crystal & symmetry & system & functional & remark & result & expt. \\
\hline
Ba2Zr2N5 & P4/mmm & - & SG4 & - & ΔEf -0.78 eV atom⁻¹ & - \\
Cu3AsS4 & I-42m & (100) in-plane biaxial strain of +2.4%, no out-of-plane cell relaxation & PBEsol & - & D(E) averaged from about 0.2 eV below to about 0.2 eV above EF 0.235 states/eV per atom; E(ε) − E(0) 10.65 meV/atom; average in-plane stress (tensile positive) 3.946 GPa & - \\
Zr4GaSnC2 & P-6m2 & - & PBEsol & - & D(E) averaged from about 0.2 eV below to about 0.2 eV above EF 0.301 states/eV per atom & - \\
Cs3Ag2I & P4/mmm & ε = +3% along [100], all other strain components zero & HSE06 & - & calculated band gap Eg 0.44 eV & - \\
Pu2InGa & P4/mmm & - & LDA & - & D(E) averaged from about 0.4 eV below to about 0.4 eV above EF 2.026 states/eV per atom; max. atomic spin moment ms 4.880 Bohr magnetons & - \\
CoAu3 & I4/mmm & - & EAM (force field) & not the ground state; without LO-TO splitting & highest phonon wavenumber at q = 0 (without LO–TO splitting) 160 cm-1 & - \\
Pb2ZrTiO6 & Fm-3m & - & PBEsol & without LO-TO splitting & highest phonon wavenumber at q = 0 (without LO–TO splitting) 822 cm-1 & - \\
InWN3 & Pmc21 & in the unit cell of YWN3 & PBEsol & - & avg. NN distance rNN 1.964 Å; mean bond length between the In site and its 8 nearest neighbours 2.552 Å & - \\
ScPt2Ga & Cmcm & - & MACE-MPA-0 (machine-learned potential) & - & modulus of rigidity (Hill average) 52.04 GPa; Young's modulus (Voigt–Reuss–Hill average) 139.1 GPa; νH 0.337; polycrystalline P-wave velocity 4.123 km/s; vt (polycrystal) 2.047 km/s; Debye temperature (elastic) 266.6 K & - \\
zinc-blende MgSe & F-43m & - & DSH & - & onset energy of strong light absorption (abs. coeff. 10/μm) 5.365 eV; power reflection coefficient at 589 nm 11.76 %; 589 nm refractive index 2.044; extinction coefficient at 589 nm 0.000; 193 nm refractive index 3.369; extinction coefficient at 193 nm 0.801 & MgSe (phase not stated): refractive index = 2.44 (at 589 nm) \\
BiTe & Fm-3m & - & r2SCAN+D3(BJ) & - & D(E) averaged from about 0.2 eV below to about 0.2 eV above EF 0.753 states/eV per atom; mean Fermi speed 12.43 10⁵ m/s & - \\
Cu3CdO4 & R-3m & - & vdW-DF & - & D(E) averaged from about 0.4 eV below to about 0.4 eV above EF 0.687 states/eV per atom & - \\
HfZr2SSe5 & P3m1 & - & rev-vdW-DF2 & - & calculated band gap Eg 0.23 eV & - \\
CoPtPd2 & I-4m2 & in the unit cell of CoPtNi2 & HSE12 & doubtful: the run may have ended in a false, metastable or unconverged electronic or spin state & D(E) averaged from about 0.2 eV below to about 0.2 eV above EF 0.596 states/eV per atom; spin polarization P close to the Fermi level -54.08 % & - \\
SrGa2AsPO7 & R3 & on the lattice of CaGa2AsPO7 & HSE06 & - & calculated band gap Eg 5.14 eV & - \\
LiFeBr2I2 & C2 & +0.75% isotropic strain within the (001) plane & r2SCAN & - & atomic volume 36.6 Å³ per atom & - \\
Pt2Co4Pd & R3m & - & MACE-MPA-0 (machine-learned potential) & - & atomic volume 13.3 Å³ per atom & - \\
TiIr7 & Fm-3m & - & GFN1-xTB (tight binding) & - & modulus of rigidity (Hill average) 126.8 GPa; Young's modulus (Voigt–Reuss–Hill average) 311.9 GPa; second-order elastic constant C11 328.7 GPa; second-order elastic constant C12 123.7 GPa; second-order elastic constant C44 146.3 GPa; νH 0.229 & - \\
Ag4Mg5Tl & P4/mmm & - & vdW-DF-cx & - & D(E) averaged from about 0.2 eV below to about 0.2 eV above EF 0.281 states/eV per atom & - \\
Cr2TaMoC4 & Pmm2 & +1.5% strain applied along the [010] axis & MACE-MPA-0 (machine-learned potential) & - & E(ε) − E(0) 3.329 meV/atom; uniaxial stress (+ tensile, − compressive) 7.351 GPa & - \\
β-InSe & - & -2% strain applied along the [0001] axis & HSE06+D3 & - & atomic volume 29.8 Å³ per atom & - \\
MoPt3 & Pmmn & - & vdW-DF & - & D(E) averaged from about 0.2 eV below to about 0.2 eV above EF 0.777 states/eV per atom & - \\
GaAl2Sb3 & P3m1 & - & WC & - & me* 0.05 m₀ & - \\
full-Heusler ZrCo2Ga & - & -1% isotropic strain within the (001) plane & LDA & - & atomic volume 12.9 Å³ per atom & - \\